First-principles data

Cs3SbTe4 (#62), temperature: 300
functional: Boltzmann equation in PET-MAD, on a structure that the potential relaxed and DFT didn't
average phonon broadening relative to mode frequency at 300 K from the BTE with a machine-learning force field: 9.61 %